Computed values

[PET-MAD-S 1.6 (machine-learned potential)] Zr₂PdSb₃ (P-4m2) (remark: without LO-TO splitting): highest phonon wavenumber at q = 0 (without LO–TO splitting) = 187 cm-1
[SOGGA11] V₄LiCuC₂ (P-6m2): formation energy per atom = -0.35 eV per atom